First-principles data

crystal	system	theory	remark	result
SiH2(NHtBu)2 adsorbed on bare rutile SnO2(110)	adsorbed as the whole molecule, 0.58 per square nanometre	RPBE-D3//r2SCAN+rVV10	not checked against measurements; depends on the slab's thickness; at best metastable, as a reacted form is lower in r2SCAN+rVV10	ΔE_ads (negative means binding) -1.97 eV
BuPO3H2 adsorbed on Si(100)-(2×1), with one H on each dimer atom	adsorbed as the whole molecule, 0.42 per square nanometre	HSE06-D3//r2SCAN+rVV10	not checked against measurements	ΔE_ads (negative means binding) -0.80 eV
tricarbonyl(1,3-cyclohexadiene)ruthenium adsorbed on Co(0001), with a full layer of H in fcc hollows	coverage 1.19 per nm², intact	vdW-DF2	not checked against measurements	ΔE_ads (negative means binding) -0.54 eV
tricarbonyl(2,3-dimethylbutadiene)ruthenium adsorbed on amorphous HfO2 with 6.7 OH per nm²	adsorbed as the whole molecule, 0.84 per square nanometre	RPBE-D3//r2SCAN+rVV10	not checked against measurements; one small patch, and a learned potential made the glass	ΔE_ads (negative means binding) -1.06 eV
SF4 adsorbed on bare Ir(111)	coverage 0.98 per nm², intact	vdW-DF2	the same calculation in r2SCAN+rVV10 missed its lab check; at best metastable, as a reacted form is lower in r2SCAN+rVV10	ΔE_ads (negative means binding) -0.14 eV
Al(CH3CH(CH2)CH3)2(iPr-amd) adsorbed on Al-terminated θ-CuAl2(001)	iPr-amd: N,N'-diisopropylacetamidinate	optB88-vdW//rev-vdW-DF2	the same calculation in rev-vdW-DF2 missed its lab check	binding energy to the surface (negative if bound) -1.33 eV; formation energy ΔE_f with respect to solid aluminum and gaseous CH₄, NH₃ and H₂ 8.79 eV
clean p(2×2) Ge(100) with tilted (buckled) surface dimers and adsorbed Br₂	adsorbed as the whole molecule, 0.78 per square nanometre	r2SCAN+rVV10	this method missed its lab check; the gap nearly closes, so it's sensitive to the cell and method; at best metastable, as a reacted form is lower in r2SCAN+rVV10	ΔE_ads (negative means binding) -1.00 eV
SiMe2(NMe2)2 adsorbed on fluorinated α-Al2O3(0001), with 15.3 bridging F per nm²	adsorbed as the whole molecule, 0.73 per square nanometre	HSE06-D3//r2SCAN+rVV10	not checked against measurements	ΔE_ads (negative means binding) -0.55 eV
SiH₂I₂ adspecies on the Si termination of Mo₃Si(110)	-	r2SCAN+rVV10//rev-vdW-DF2	the same calculation in rev-vdW-DF2 missed its lab check; some starts fell apart, so it may be short-lived	binding energy to the surface (negative if bound) -1.96 eV; formation energy E_f with respect to gaseous HI, SiH₄ and H₂ -3.37 eV
Ru(C6H6)(chd) adsorbed on Ru(10-11)	chd: 1,3-cyclohexadiene	r2SCAN+rVV10//rev-vdW-DF2	the same calculation in rev-vdW-DF2 missed its lab check	binding energy to the surface (negative if bound) -2.35 eV; formation energy with Ru(s), CH₄(g) and H₂(g) as reference states 13.07 eV
atomic F adsorbed on fluorinated hexagonal La2O3(0001), with 15.0 F per nm²	adsorbate surface density 0.83 × 10¹⁸ m⁻²	r2SCAN+rVV10	not checked against measurements; one of several forms of this termination; the surface is metastable, as it has a lower form; a bond of the surface opens	ΔE_ads (negative means binding) -3.10 eV; binding energy relative to ½ F₂ (negative = more stable than ½ F₂) -2.24 eV
BH₂F adsorbed on the Rh(211) surface	-	r2SCAN+rVV10//rev-vdW-DF2	the same calculation in rev-vdW-DF2 missed its lab check; some starts fell apart, so it may be short-lived; the slab's lower magnetic state isn't used	binding energy to the surface (negative if bound) -2.43 eV; formation energy E_f with respect to gaseous BH₃, HF and H₂ -3.85 eV
InCp adsorbed on hydroxylated bixbyite In2O3(111), with 3.4 bridging OH per nm²	adsorbed as the whole molecule, 0.56 per square nanometre	HSE06-D3//r2SCAN+rVV10	not checked against measurements	ΔE_ads (negative means binding) -1.03 eV
SiF2 adsorbed on Si-terminated NiSi2(111)	-	RPBE//rev-vdW-DF2	the same calculation in rev-vdW-DF2 missed its lab check	binding energy to the surface (negative if bound) -1.08 eV; formation energy E_f with respect to gaseous HF, SiH₄ and H₂ -1.97 eV
acetylacetone (enol) adsorbed on Si0.5Ge0.5(100)-(2×1), with one Cl on each dimer atom	coverage 0.82 per nm², intact	RPBE-D3//r2SCAN+rVV10	not checked against measurements; one random arrangement of the alloy	ΔE_ads (negative means binding) -0.36 eV
WF6 adsorbed on 4H-SiC(0001), with one OH on each top Si atom	coverage 1.02 per nm², intact	rev-vdW-DF2//r2SCAN+rVV10	not checked against measurements; an idealized termination	ΔE_ads (negative means binding) -0.21 eV
MoO₂Cl₂ adsorbed on Mo(110) with an B precoverage of 23.2 nm⁻²	surface cell area 1.12 nm²	RPBE//rev-vdW-DF2	the same calculation in rev-vdW-DF2 missed its lab check on clean surfaces	binding energy to the surface (negative if bound) -0.47 eV
BMe3 adsorbed on β-Si3N4(0001) with 6.0 NH2 and 6.0 NH per nm²	adsorbed as the whole molecule, 0.67 per square nanometre	r2SCAN+rVV10	not checked against measurements	ΔE_ads (negative means binding) -0.86 eV
H₂S adsorbed on fluorinated bixbyite Y₂O₃(111) with 3.1 bridging F per nm²	adsorbed as the whole molecule, 0.52 per square nanometre	r2SCAN+rVV10	not checked against measurements; at best metastable, as a reacted form is lower in r2SCAN+rVV10	ΔE_ads (negative means binding) -0.69 eV
H₂O on Si-terminated tetragonal MoSi₂(112) with 14.5 preadsorbed O atoms per nm²	surface cell area 1.24 nm²	optB88-vdW//rev-vdW-DF2	the same calculation in rev-vdW-DF2 missed its lab check on clean surfaces; the surface itself rearranges; the layer has a lower arrangement that the search missed; may include a further rebuilding of the surface	binding energy to the surface (negative if bound) -1.32 eV; change in adsorption energy relative to the clean surface (positive = weaker binding) -0.90 eV
AlH(CH₃)₂/NiAl(110) with mixed Al/Ni termination	-	optB88-vdW//rev-vdW-DF2	the same calculation in rev-vdW-DF2 missed its lab check	binding energy to the surface (negative if bound) -1.72 eV; formation energy with Al(s), CH₄(g) and H₂(g) as reference states -0.11 eV
CH3CH(CH3)NCHCH3 adsorbed on Si-terminated CoSi2(111)	-	r2SCAN+rVV10//rev-vdW-DF2	the same calculation in rev-vdW-DF2 missed its lab check	binding energy to the surface (negative if bound) -1.50 eV; formation energy E_f with respect to gaseous CH₄, NH₃ and H₂ 3.62 eV
SiH3(NMe2) adsorbed on fluorinated rutile TiO2(110), with 5.2 terminal F and 5.2 bridging F per nm²	coverage 0.87 per nm², intact	r2SCAN+rVV10	not checked against measurements; the gap nearly closes, so it's sensitive to the cell and method; depends on the slab's thickness; the surface is metastable, as it has a lower form; at best metastable, as a reacted form is lower in r2SCAN+rVV10	ΔE_ads (negative means binding) -0.72 eV
CO adsorbed on GaN(0001) with NH₂ on 3/4 of the top Ga atoms and NH₃ on the remaining 1/4	adsorbed as the whole molecule, 0.95 per square nanometre	rev-vdW-DF2//r2SCAN+rVV10	not checked against measurements; the slab has an unscreened polarization field	ΔE_ads (negative means binding) -0.11 eV
c-C(CH₂)CHCHCHCH adsorbed on HfSi(210) with Si termination (cell axes b < c < a)	-	rev-vdW-DF2	this method missed its lab check	binding energy to the surface (negative if bound) -2.49 eV; formation energy referenced to gas-phase CH₄ and H₂ 5.35 eV
WOCl4 adsorbed on hydroxylated monoclinic ZrO2(-111), with 4.5 bridging OH per nm²	coverage 0.75 per nm², intact	RPBE-D3//r2SCAN+rVV10	not checked against measurements; a bond of the surface opens	ΔE_ads (negative means binding) -1.76 eV
acetylacetone (enol) adsorbed on bare θ-TaN(0001), ending in Ta	adsorbed as the whole molecule, 1.12 per square nanometre	rev-vdW-DF2	the same calculation in r2SCAN+rVV10 missed its lab check; the surface is metastable, as it has a lower form	ΔE_ads (negative means binding) -3.64 eV
H₂ adsorbed on the H-precovered (10.3 nm⁻²), Al/Sc-terminated Al₃Sc(111) surface	surface cell area 1.16 nm²	optB88-vdW//rev-vdW-DF2	the same calculation in rev-vdW-DF2 missed its lab check on clean surfaces	binding energy to the surface (negative if bound) -0.16 eV; change in adsorption energy relative to the clean surface (positive = weaker binding) 0.11 eV
adsorbed CH₄ on bare Pt(111)	adsorbed as the whole molecule, 0.94 per square nanometre	vdW-DF2	the same calculation in r2SCAN+rVV10 missed its lab check	ΔE_ads (negative means binding) -0.15 eV
EtI adsorbed on bare Cu2O(111)	coverage 0.81 per nm², intact	ωB97M-V//r2SCAN+rVV10	not checked against measurements	ΔE_ads (negative means binding) -1.39 eV
AlFI₂/IrAl(110) with mixed Al/Ir termination	-	r2SCAN+rVV10//rev-vdW-DF2	the same calculation in rev-vdW-DF2 missed its lab check; some starts fell apart, so it may be short-lived	binding energy to the surface (negative if bound) -3.53 eV; formation energy ΔE_f with respect to solid aluminum and gaseous HF, HI and H₂ -6.68 eV
Al(Me-amd)(C2H5)2 adsorbed on Al-terminated RuAl(100)	Me-amd: N,N'-dimethylacetamidinate	rev-vdW-DF2	this method missed its lab check	binding energy to the surface (negative if bound) -1.92 eV; formation energy ΔE_f with respect to solid aluminum and gaseous CH₄, NH₃ and H₂ 4.21 eV